First-principles data

underdense amorphous InGaZnO4 of density 4.75 g/cm³, O atom (neighbours Ga at 1.84 Å (which has 4 O), Zn at 1.94 Å (4 O), In at 2.14 Å (5 O)), defect-free, melt-quenched sample 1, broadened by 1 eV, energy scale aligned to the experimental peak of ZnO by LAK with a full core hole on r²SCAN geometries (remark: not checked against measurements; a learned potential made the glass) => O K-edge XAS peak cross-section (1st of 4 peaks) 0.91 Mb, σ_peak (O K-edge, 2nd of 4 peaks) 0.85 Mb, O K-edge XANES peak cross-section (peak 3 of 4) 0.42 Mb, O K-edge NEXAFS peak height (absolute cross section, 4th of 4 peaks) 0.50 Mb